| crystal | space group | theory | remark | highest Γ-point phonon frequency [cm^-1] |
|---|---|---|---|---|
| AlScY2O6 | P21/c | MACE-MPA-0 (machine-learned potential) | without LO-TO splitting | 652 |
| Ni2Zr3Sc2 | C2/m | PET-OMat-S (machine-learned potential) | without LO-TO splitting | 200 |
| Zn5RhY6 | Cmmm | MACE-MPA-0 (machine-learned potential) | without LO-TO splitting | 149 |
| Ca2RaSb2 | P-3m1 | PBEsol | without LO-TO splitting | 180 |